When B1 indium arsenide (under biaxial strain of +2% in the (001) plane, other dimensions fixed) is calculated with AM05, the electronic density of states near the Fermi level (within about 0.2 eV) is 0.612 states/eV per atom and the average band velocity magnitude at E_F is 8.002 10⁵ m/s. We ran DFT-r2SCAN on V5Ga [Cmmm] and found that its electronic density of states near the Fermi level (within about 0.2 eV) is 0.952 states/eV per atom. We ran SG4 on MgLa2Al [Fm-3m] and found that its electronic density of states near the Fermi level (within about 0.2 eV) is 0.831 states/eV per atom and its average band velocity magnitude at E_F is 2.817 10⁵ m/s. We ran DFT-r2SCAN on Zr3SiSe [Cmcm] (under biaxial strain of +2.4% in the (001) plane) and found that its electronic density of states near the Fermi level (within about 0.2 eV) is 0.585 states/eV per atom, its E_strain is 10.73 meV per atom and its mean in-plane normal stress in the tension-positive convention is 2.961 GPa.